Within HSE06 hybrid DFT, tantalum substituting for hafnium next to lutetium substituting for hafnium (TaHf–LuHf) in baddeleyite-type HfO2 (in its lowest form at each charge) (remark: not checked against measurements) is found to have a transition level above valence band (+1/0) of 0.30 eV, a pressure coefficient of the transition level's height above the valence band (+1/0) of -3 meV/GPa and a pressure coefficient of the transition level's depth below the conduction band (+1/0) of 3 meV/GPa.
Within DD-RSH-CAM, interstitial Ta in ZrSiO4 [I41/amd] (remark: a lower state may be missing; spin-orbit coupling matters here, and is left out; less sure for a partly filled d or f shell; an unsure finite-size correction; a charge may not be stable; this method missed its lab check) is found to have a transition level above valence band (+5/+4) of 3.77 eV and a transition level below conduction band (+5/+4) of 4.23 eV.
Ag on Zr's site in monoclinic ZrO2 [P21/c] (net spin 1 μB at charge 0 and 0 μB at charge -1) was studied in HSE06 hybrid DFT (remark: one charge is never the lowest (negative U); the same atoms are lower as another defect), where its transition level above valence band (0/-1) equals 1.08 eV and its transition level below conduction band (0/-1) equals 4.21 eV.
Within r²SCAN with HSE06 band edges + a polaron self-interaction correction, Ba on Al's site in InAlP2 [P-4m2] (remark: may be too deep; this method missed its lab check) is found to have a transition level above valence band (0/-1) of 0.84 eV and a transition level below conduction band (0/-1) of 1.43 eV.
Within DD-r²SCAN, a vacancy on the nitrogen sublattice next to zinc substituting for aluminum (VN–ZnAl) in 2H-AlN (net spin 0 μB at charge +2 and 1 μB at charge +1) is found to have a transition level above valence band (+2/+1) of 1.85 eV and a transition level below conduction band (+2/+1) of 4.80 eV.
Within HSE06 hybrid DFT, gold substituting for germanium (AuGe) in Ge4SeS3 [P-1, #2] (an ordered alloy, on the 2i site with 2 S + 1 Se neighbours at a mean 2.48 Å) (remark: spin-orbit coupling matters here, and is left out; less sure for a partly filled d or f shell) is found to have a transition level above valence band (-1/-3) of 1.25 eV and a transition level below conduction band (-1/-3) of 0.39 eV.
Rhodium substituting for gallium (RhGa) in zinc-blende GaP (net spin 0 μB at charge +2 and 1 μB at charge +1) was studied in DD-r²SCAN, where its transition level above valence band (+2/+1) equals 0.12 eV and its transition level below conduction band (+2/+1) equals 2.23 eV.
O interstitial in amorphous In2O3 (at a site where it rests at charge 0 as a peroxide ion, with O bonded to In at 2.20 Å, In at 2.49 Å, In at 2.58 Å, In at 2.65 Å, and O bonded to In at 2.21 Å, In at 2.27 Å, In at 2.31 Å) was studied in HSE06 (relaxed in HSE06) (remark: a learned potential made the glass; not checked against measurements, and a related check on crystals missed; one site in one model), where its transition level above valence band (0/-2) equals 1.45 eV.
Boron substituting for silicon (BSi) in 4H-SiC (on the 2b site with 4 C neighbours at a mean 1.89 Å) was studied in DD-RSH-CAM (remark: this method missed its lab check), where its transition level above valence band (0/-1) equals 0.45 eV and its transition level below conduction band (0/-1) equals 2.89 eV. Experiment gives SiC (4H, P63mc) a defect level above the valence band of 285 meV (for B, shallow acceptor) and a defect level above the valence band of 300 meV (for B, acceptor, shallowest level).
Within HISS, rhenium substituting for gallium (ReGa) in beta-Ga2O3 (on the Ga site with 6 O neighbours at a mean 2.00 Å, net spin 1 μB at charge +3 and 2 μB at charge +2) (remark: this method missed its lab check) is found to have a transition level above valence band (+3/+2) of 1.42 eV and a transition level below conduction band (+3/+2) of 3.97 eV.
Within DD-r²SCAN, La on Hf's site next to Mg on Hf's site in HfZrO4 [Pc] (an ordered alloy, in its lowest form at each charge) (remark: the pair may not be bound; its two charges lie on unlike sites or axes; not checked against measurements) is found to have a transition level above valence band (-1/-3) of 2.04 eV, a pressure coefficient of the transition level's height above the valence band (-1/-3) of 13 meV/GPa and a pressure coefficient of the transition level's depth below the conduction band (-1/-3) of 1 meV/GPa.
Iridium substituting for germanium (IrGe) in rutile GeO2 was studied in DD-RSH-CAM (remark: spin-orbit coupling matters here, and is left out; less sure for a partly filled d or f shell; the host's gap may be too wide), where its transition level above valence band (+1/0) equals 2.13 eV, its transition level below conduction band (+1/0) equals 3.06 eV, its transition level above valence band (0/-1) equals 3.56 eV and its transition level below conduction band (0/-1) equals 1.63 eV.
Within DD-RSH-CAM + a hydrogenic model with r²SCAN's band mass, tellurium substituting for arsenic (TeAs) in luzonite AlGa3As4 (an ordered alloy) (remark: this method missed its lab check) is found to have a transition level above valence band (+1/0) of 1.89 eV and a transition level below conduction band (+1/0) of 0.00 eV.
Sodium substituting for lead (NaPb) in galena (PbS) was studied in r²SCAN+rVV10 with HSE06 band edges + a hydrogenic model with r²SCAN's band mass (remark: spin-orbit coupling matters here, and is left out; this method missed its lab check), where its transition level above valence band (0/-1) equals 0.00 eV and its transition level below conduction band (0/-1) equals 0.80 eV.
Within r²SCAN with HSE06 band edges, ruthenium substituting for carbon (RuC) in Si2CN4 [Aea2, #41] (remark: less sure for a partly filled d or f shell; the host's gap may be too narrow) is found to have a transition level above valence band (+1/0) of 2.09 eV, a transition level below conduction band (+1/0) of 3.68 eV, a transition level above valence band (0/-1) of 2.71 eV and a transition level below conduction band (0/-1) of 3.06 eV.
A vacancy on the nitrogen sublattice next to oxygen substituting for nitrogen (VN–ON) in beta-Si3N4 [P63/m, #176] (on the N site with 3 Si neighbours at a mean 1.73 Å and the N site with 3 Si neighbours at a mean 1.74 Å, net spin 1 μB at charge -1 and 0 μB at charge -2) was studied in HSE06 hybrid DFT, where its transition level above valence band (-1/-2) equals 4.20 eV and its transition level below conduction band (-1/-2) equals 1.57 eV.
Iridium substituting for magnesium (IrMg) in Zn3MgSe4 [P-43m, #215] (an ordered alloy) was studied in HSE06 hybrid DFT (remark: spin-orbit coupling matters here, and is left out; less sure for a partly filled d or f shell; the host's gap may be too narrow), where its transition level above valence band (+1/0) equals 0.86 eV, its transition level below conduction band (+1/0) equals 1.78 eV, its transition level above valence band (0/-1) equals 2.33 eV and its transition level below conduction band (0/-1) equals 0.31 eV.
Within HISS, the oxygen self-interstitial (O_i) in cubic Y2O3 [Ia-3, #206] (net spin 0 μB at charge +2 and 1 μB at charge +1) (remark: the host itself traps this carrier about as well; this method missed its lab check) is found to have a transition level above valence band (+2/+1) of 0.94 eV and a transition level below conduction band (+2/+1) of 5.48 eV.
Interstitial Ag in B-Nb2O5 [C2/c] was studied in DD-RSH-CAM (remark: a lower state may be missing; less sure for a partly filled d or f shell; this method missed its lab check), where its transition level above valence band (+4/+3) equals 1.12 eV and its transition level below conduction band (+4/+3) equals 3.69 eV.
Within HSE06 hybrid DFT, the silicon self-interstitial next to a substitutional antimony impurity (Si_i–Sb_Si) in diamond cubic Si (net spin 0 μB at charge +1 and 1 μB at charge 0, in a metastable form at charge +1) (remark: it has rearranged away from the named sites) is found to have a transition level above valence band (+1/0) of 0.18 eV and a transition level below conduction band (+1/0) of 0.96 eV.
Chromium substituting for aluminum (CrAl) in Al7BN8 [Cm, #8] (an ordered alloy, on the 4b site with 4 N neighbours at a mean 1.90 Å) was studied in HSE06 hybrid DFT (remark: less sure for a partly filled d or f shell; a charge may not be stable; the host's gap may be too narrow; this method missed its lab check), where its transition level above valence band (+3/+2) equals 0.24 eV and its transition level below conduction band (+3/+2) equals 4.81 eV.
Molybdenum substituting for tantalum (MoTa) in orthorhombic Ta2Bi2SrO9 [Cmc21, #36] was studied in DD-RSH-CAM (remark: less sure for a partly filled d or f shell), where its transition level above valence band (+1/0) equals 2.64 eV, its transition level below conduction band (+1/0) equals 1.79 eV, its transition level above valence band (0/-1) equals 3.37 eV and its transition level below conduction band (0/-1) equals 1.06 eV.
Y on Ti's site in anatase TiO2 [I41/amd] (net spin 2 μB at charge +1 and 1 μB at charge 0) was studied in r2SCAN meta-GGA (remark: the same atoms are lower as another defect; the host itself traps this carrier about as well; this method missed its lab check), where its transition level above valence band (+1/0) equals 0.18 eV and its transition level below conduction band (+1/0) equals 2.34 eV.
Within r²SCAN+rVV10, Re substituting for Mo next to O substituting for Te in free-standing single-layer 2H-MoTe2 (remark: such values missed their lab check) is found to have a transition level above valence band (+1/0) of 0.50 eV, a transition level below conduction band (+1/0) of 0.67 eV, a transition level relative to the vacuum level (+1/0) of -4.57 eV, a transition level above valence band (0/-1) of 1.27 eV, a transition level below conduction band (0/-1) of -0.10 eV and a transition level relative to the vacuum level (0/-1) of -3.80 eV.